DFT results

hybrid DFT (HSE06) run on HfNb₆Mo₂, thin film exposing the (001) face, ~9 Å thick, indexed on the ordered crystal's axes, outermost Nb replaced by V finished: density of states within about 0.2 eV of the Fermi level = 0.786 states/eV per atom
DFT (r2SCAN) run on Ca3Mg2In2, (001) film, about 10 Å thick (on the ordered crystal's own axes) finished: density of states within about 0.2 eV of the Fermi level = 0.568 states/eV per atom
hybrid DFT (HSE06) run on tetragonal Nb₂Ru₃In (110) in P4/mmm, tetragonal, 4.5-Å-thick slab finished: density of states within about 0.2 eV of the Fermi level = 0.633 states/eV per atom
hybrid DFT (HSE06) run on orthorhombic SrPtAuAl₅ (100) in Imm2, orthorhombic, 4.1-Å-thick slab (remark: doubtful) finished: density of states within about 0.2 eV of the Fermi level = 0.434 states/eV per atom
hybrid DFT (HSE06) run on HfTi₂O, thin film exposing the (100) face, thickness ≈ 9 Å, indices referred to the ordered cell finished: density of states within about 0.2 eV of the Fermi level = 0.368 states/eV per atom
HISS run on tetragonal Hf₃Al₂ (100) in P4₂/mnm, tetragonal, 3.7-Å-thick slab finished: density of states within about 0.2 eV of the Fermi level = 0.681 states/eV per atom
PBEsol+SOC run on Co in Fm-3m, (111) surface, 10.0 Å film finished: density of states within about 0.2 eV of the Fermi level = 1.071 states/eV per atom, largest spin moment on one atom = 1.704 μB, largest orbital moment on one atom, in size = 0.079 μB
DFT (r2SCAN) run on ThCo2P2 in P4/nmm, (100) surface, 6.0 Å film finished: density of states within about 0.2 eV of the Fermi level = 0.656 states/eV per atom, spin polarisation near the Fermi level = 1.68 %, largest spin moment on one atom = 0.339 μB
r2SCAN+D3(BJ) run on LaC8 in P6/mmm, (10-11) surface, 9.5 Å film finished: density of states within about 0.2 eV of the Fermi level = 0.237 states/eV per atom
EV93 run on monoclinic In₂B₂As₃Sb in Cm, monoclinic finished: density of states within about 0.2 eV of the Fermi level = 0.111 states/eV per atom
HSE12 run on Rh2Pt in I4/mmm finished: density of states within about 0.2 eV of the Fermi level = 0.901 states/eV per atom, mean Fermi velocity = 6.222 10⁵ m/s
r2SCAN+rVV10 run on monoclinic CoNi₂Si₆ in C2/m, monoclinic finished: density of states within about 0.2 eV of the Fermi level = 0.140 states/eV per atom